## monoclinic Pt2MgCa8 (space group C2/m)
DFT (r2SCAN) results
per-atom electron population of the occupied Pt(5d) states: 9.5
normalized first moment of the occupied Pt 5d projected density of states about E_F: -3.13 eV

## orthorhombic IrRh2FeO8 (space group Cmmm)
r2SCAN+U results
per-atom electron population of the occupied Fe(3d) states: 5.6
normalized first moment of the occupied Fe 3d projected density of states about E_F: -6.30 eV
per-atom electron population of the occupied Rh(4d) states: 7.0
normalized first moment of the occupied Rh 4d projected density of states about E_F: -3.47 eV
per-atom electron population of the occupied Ir(5d) states: 6.4
normalized first moment of the occupied Ir 5d projected density of states about E_F: -4.28 eV

## cubic Zn3Ni (space group Pm-3m)
DFT (r2SCAN) results
per-atom electron population of the occupied Ni(3d) states: 9.1
normalized first moment of the occupied Ni 3d projected density of states about E_F: -1.84 eV
per-atom electron population of the occupied Zn(3d) states: 10
normalized first moment of the occupied Zn 3d projected density of states about E_F: -7.85 eV

## orthorhombic BiPt5Pd2 (space group Pbam)
DFT (r2SCAN) results
per-atom electron population of the occupied Bi(6p) states: 2.9
normalized first moment of the occupied Bi 6p projected density of states about E_F: -5.15 eV

## tetragonal AuMo2Nb3 (space group P4/mmm)
DFT (r2SCAN) results
per-atom electron population of the occupied Nb(4d) states: 4.2
normalized first moment of the occupied Nb 4d projected density of states about E_F: -2.26 eV
per-atom electron population of the occupied Mo(4d) states: 5.3
normalized first moment of the occupied Mo 4d projected density of states about E_F: -2.17 eV
per-atom electron population of the occupied Au(5d) states: 9.5
normalized first moment of the occupied Au 5d projected density of states about E_F: -5.42 eV

## rhombohedral Ce3K3GeS8 (space group R-3m)
r2SCAN+rVV10 results
per-atom electron population of the occupied K(3p) states: 6.0
normalized first moment of the occupied K 3p projected density of states about E_F: -13.83 eV
per-atom electron population of the occupied Ce(5d) states: 2.0
per-atom electron population of the occupied Ce(4f) states: 1.0
normalized first moment of the occupied Ce 4f projected density of states about E_F: -1.17 eV
per-atom electron population of the occupied Ge(4s) states: 1.9

## monoclinic IrLaSr2O6 (space group C2/m)
DFT (r2SCAN) results
per-atom electron population of the occupied O(2p) states: 5.0
band center ε_2p − E_VBM of occupied O states: -3.48 eV

## monoclinic Ni2PbF9 (space group C2)
r2SCAN+U results
per-atom electron population of the occupied Pb(6s) states: 0.8
band center ε_6s − E_VBM of occupied Pb states: -8.00 eV
per-atom electron population of the occupied Pb(6p) states: 0.6
band center ε_6p − E_VBM of occupied Pb states: -4.72 eV
per-atom electron population of the occupied Ni(3d) states: 8.0
band center ε_3d − E_VBM of occupied Ni states: -2.66 eV

## orthorhombic GaVHf (space group Imma)
DFT (r2SCAN) results
per-atom electron population of the occupied Hf(5d) states: 3.0
normalized first moment of the occupied Hf 5d projected density of states about E_F: -1.85 eV
per-atom electron population of the occupied V(3d) states: 3.9
normalized first moment of the occupied V 3d projected density of states about E_F: -1.49 eV
per-atom electron population of the occupied Ga(4s) states: 1.1
normalized first moment of the occupied Ga 4s projected density of states about E_F: -7.13 eV

## Y2HfRh3 (space group P-3m1)
DFT (r2SCAN) results
per-atom electron population of the occupied Y(4d) states: 2.1
normalized first moment of the occupied Y 4d projected density of states about E_F: -2.87 eV
per-atom electron population of the occupied Hf(5d) states: 2.7
normalized first moment of the occupied Hf 5d projected density of states about E_F: -2.84 eV
per-atom electron population of the occupied Rh(4d) states: 8.4
normalized first moment of the occupied Rh 4d projected density of states about E_F: -2.81 eV

## tetragonal Pd5LaP (space group P4/mmm)
DFT (r2SCAN) results
per-atom electron population of the occupied La(5d) states: 2.2
normalized first moment of the occupied La 5d projected density of states about E_F: -3.39 eV
per-atom electron population of the occupied La(4f) states: 0.2
normalized first moment of the occupied La 4f projected density of states about E_F: -3.04 eV
per-atom electron population of the occupied Pd(4d) states: 9.2
normalized first moment of the occupied Pd 4d projected density of states about E_F: -3.42 eV

## trigonal Nb3SeBr6Cl (space group P3m1)
r2SCAN+rVV10 results
per-atom electron population of the occupied Nb(4d) states: 4.0
band center ε_4d − E_VBM of occupied Nb states: -2.48 eV
per-atom electron population of the occupied Se(4p) states: 4.2
band center ε_4p − E_VBM of occupied Se states: -2.77 eV
per-atom electron population of the occupied Br(4p) states: 5.2
band center ε_4p − E_VBM of occupied Br states: -3.57 eV

## tetragonal GaRhNiTi (space group I-4m2)
DFT (r2SCAN) results
per-atom electron population of the occupied Ti(3d) states: 2.8
normalized first moment of the occupied Ti 3d projected density of states about E_F: -2.65 eV
per-atom electron population of the occupied Ni(3d) states: 8.8
normalized first moment of the occupied Ni 3d projected density of states about E_F: -2.38 eV
per-atom electron population of the occupied Rh(4d) states: 8.3
normalized first moment of the occupied Rh 4d projected density of states about E_F: -3.36 eV

## Ga27As25N2 (space group P1)
DFT (r2SCAN) results
per-atom electron population of the occupied As(4p) states: 3.6
band center ε_4p − E_VBM of occupied As states: -3.04 eV
per-atom electron population of the occupied N(2p) states: 4.1
band center ε_2p − E_VBM of occupied N states: -4.28 eV

## hexagonal Co3LaGe2 (space group P6_3/mmc)
DFT (r2SCAN) results
per-atom electron population of the occupied La(5d) states: 2.3
normalized first moment of the occupied La 5d projected density of states about E_F: -2.54 eV
per-atom electron population of the occupied La(4f) states: 0.2
normalized first moment of the occupied La 4f projected density of states about E_F: -1.72 eV
per-atom electron population of the occupied Co(3d) states: 7.8
normalized first moment of the occupied Co 3d projected density of states about E_F: -2.68 eV

## hexagonal Al3Au2NiHf3 (space group P-62m)
DFT (r2SCAN) results
per-atom electron population of the occupied Al(3p) states: 2.6
normalized first moment of the occupied Al 3p projected density of states about E_F: -3.47 eV

## La3Pt2Al4 (space group C2/m)
DFT (r2SCAN) results
per-atom electron population of the occupied La(5d) states: 2.1
normalized first moment of the occupied La 5d projected density of states about E_F: -1.94 eV
per-atom electron population of the occupied La(4f) states: 0.1
normalized first moment of the occupied La 4f projected density of states about E_F: -1.55 eV
per-atom electron population of the occupied Pt(5d) states: 9.0
normalized first moment of the occupied Pt 5d projected density of states about E_F: -3.71 eV

## tetragonal Ga4RhSrGe2 (space group P4/mmm)
DFT (r2SCAN) results
per-atom electron population of the occupied Ge(4s) states: 1.4
normalized first moment of the occupied Ge 4s projected density of states about E_F: -8.90 eV
per-atom electron population of the occupied Ge(4p) states: 3.1
normalized first moment of the occupied Ge 4p projected density of states about E_F: -3.48 eV

## SnGeSe3 (space group P-31m)
r2SCAN+rVV10 results
per-atom electron population of the occupied Sn(5s) states: 1.7
normalized first moment of the occupied Sn 5s projected density of states about E_F: -6.43 eV
per-atom electron population of the occupied Sn(5p) states: 1.9
per-atom electron population of the occupied Ge(4s) states: 1.3
normalized first moment of the occupied Ge 4s projected density of states about E_F: -10.14 eV
per-atom electron population of the occupied Ge(4p) states: 2.4

## CoBO3 (space group P-1)
r2SCAN+U results
per-atom electron population of the occupied Co(3d) states: 6.8
band center ε_3d − E_VBM of occupied Co states: -4.24 eV
per-atom electron population of the occupied B(2p) states: 1.0
band center ε_2p − E_VBM of occupied B states: -4.67 eV
per-atom electron population of the occupied O(2p) states: 5.0
band center ε_2p − E_VBM of occupied O states: -3.09 eV

## cubic SnCd3Rb4Br12 (space group Im-3m)
r2SCAN+rVV10 results
per-atom electron population of the occupied Sn(5p) states: 1.5
per-atom electron population of the occupied Br(4p) states: 5.6
band center ε_4p − E_VBM of occupied Br states: -2.63 eV

## monoclinic Fe2CsCl6 (space group C2)
r2SCAN+U+rVV10 results
per-atom electron population of the occupied Cs(5p) states: 6.0
band center ε_5p − E_VBM of occupied Cs states: -7.04 eV
per-atom electron population of the occupied Fe(3d) states: 6.0
band center ε_3d − E_VBM of occupied Fe states: -4.88 eV
per-atom electron population of the occupied Cl(3p) states: 5.6
band center ε_3p − E_VBM of occupied Cl states: -2.61 eV

## orthorhombic Al5AgLa6 (space group Cmmm)
DFT (r2SCAN) results
per-atom electron population of the occupied La(5d) states: 2.3
normalized first moment of the occupied La 5d projected density of states about E_F: -1.78 eV
per-atom electron population of the occupied La(4f) states: 0.1
normalized first moment of the occupied La 4f projected density of states about E_F: -0.97 eV
per-atom electron population of the occupied Ag(4d) states: 9.7
normalized first moment of the occupied Ag 4d projected density of states about E_F: -4.81 eV

## monoclinic PtPd4Co (space group C2/m)
DFT (r2SCAN) results
per-atom electron population of the occupied Co(3d) states: 7.5
normalized first moment of the occupied Co 3d projected density of states about E_F: -2.72 eV
per-atom electron population of the occupied Pd(4d) states: 9.3
normalized first moment of the occupied Pd 4d projected density of states about E_F: -2.80 eV
per-atom electron population of the occupied Pt(5d) states: 9.0
normalized first moment of the occupied Pt 5d projected density of states about E_F: -3.17 eV

## tetragonal Sr11P10 (space group I4/mmm)
r2SCAN+rVV10 results
per-atom electron population of the occupied P(3p) states: 4.5
normalized first moment of the occupied P 3p projected density of states about E_F: -2.07 eV

## cubic BiRu6La12 (space group Im-3)
DFT (r2SCAN) results
per-atom electron population of the occupied Bi(6s) states: 1.7
normalized first moment of the occupied Bi 6s projected density of states about E_F: -10.70 eV
per-atom electron population of the occupied Bi(6p) states: 3.7
normalized first moment of the occupied Bi 6p projected density of states about E_F: -2.31 eV

## tetragonal PtAsO4 (space group I4_1md)
DFT (r2SCAN) results
per-atom electron population of the occupied O(2p) states: 4.8
normalized first moment of the occupied O 2p projected density of states about E_F: -5.54 eV

## monoclinic Ga3Ag4Mg (space group C2/m)
DFT (r2SCAN) results
per-atom electron population of the occupied Ag(4d) states: 9.8
normalized first moment of the occupied Ag 4d projected density of states about E_F: -5.34 eV
per-atom electron population of the occupied Ga(4s) states: 1.4
normalized first moment of the occupied Ga 4s projected density of states about E_F: -6.16 eV
per-atom electron population of the occupied Ga(4p) states: 2.5
normalized first moment of the occupied Ga 4p projected density of states about E_F: -3.47 eV

## tetragonal In5RhU (space group P4/mmm)
DFT (r2SCAN) results
per-atom electron population of the occupied In(5s) states: 1.0
normalized first moment of the occupied In 5s projected density of states about E_F: -5.83 eV
per-atom electron population of the occupied In(5p) states: 1.9
normalized first moment of the occupied In 5p projected density of states about E_F: -3.22 eV

## rhombohedral SnInIrBa (space group R3m)
DFT (r2SCAN) results
per-atom electron population of the occupied Ba(5p) states: 5.9
normalized first moment of the occupied Ba 5p projected density of states about E_F: -13.78 eV
per-atom electron population of the occupied Ir(5d) states: 8.3
normalized first moment of the occupied Ir 5d projected density of states about E_F: -2.16 eV
per-atom electron population of the occupied In(5s) states: 1.3
normalized first moment of the occupied In 5s projected density of states about E_F: -5.43 eV

## orthorhombic Np2ClF6 (space group Immm)
r2SCAN+U results
per-atom electron population of the occupied Np(6d) states: 1.1
normalized first moment of the occupied Np 6d projected density of states about E_F: -5.83 eV
per-atom electron population of the occupied Np(5f) states: 3.8
normalized first moment of the occupied Np 5f projected density of states about E_F: -1.25 eV
per-atom electron population of the occupied Cl(3p) states: 5.3
normalized first moment of the occupied Cl 3p projected density of states about E_F: -2.73 eV

## trigonal Cr2Te3 (space group P-31c)
DFT (r2SCAN) results
per-atom electron population of the occupied Cr(3d) states: 4.9
normalized first moment of the occupied Cr 3d projected density of states about E_F: -2.23 eV
per-atom electron population of the occupied Te(5s) states: 1.8
normalized first moment of the occupied Te 5s projected density of states about E_F: -11.28 eV
per-atom electron population of the occupied Te(5p) states: 4.4
normalized first moment of the occupied Te 5p projected density of states about E_F: -2.90 eV